First-principles data

compound; case; functional; remark; harmonic wavenumber of the guest with the glass held still (highest mode) [cm-1]; harmonic wavenumber of the guest with the glass held still (2nd highest mode) [cm-1]; harmonic wavenumber of the guest with the glass held still (3rd highest mode) [cm-1]; harmonic wavenumber of the guest with the glass held still (4th highest mode) [cm-1]; harmonic wavenumber of the guest with the glass held still (5th highest mode) [cm-1]; harmonic wavenumber of the guest with the glass held still (6th highest mode) [cm-1]
SiO2 (amorphous, ordinary density, from bond switching); one CO molecule, at rest in the deepest energy well of a single cell, centered 3 Å from the closest atom of the undisturbed matrix, with a closest contact of 2.97 Å between C and O; r2SCAN+rVV10; the glass is a bond-switching model; 2180; 140; 130; 90; 90; 60
porous carbon-doped oxide (SiCOH) with a methyl-to-silicon ratio of 2:3 (Si27C18O45H54 supercell); one CO2 molecule, at the saddle point of the hop through one cell's limiting aperture, centered 2.39 Å from the closest atom of the undeformed glass, nearest contact O–H 2.54 Å; r2SCAN+rVV10; "the glass is a bond-switching model; the gas only turns or shifts at the saddle; a lower path may be missing; the top is approximate, as no saddle converged"; 2410; 1350; 650; 640; 80; 60